Computed values

Task: estimate the DFT-r2SCAN result for Y2B3C2 (Cmmm).
Answer: total magnetic moment per atom 0.00 μ_B/atom

Q: What does DFT-r2SCAN give for Rh₂ZrY(211) surface (No. 225)?
A: The workfunction is 3.32 eV.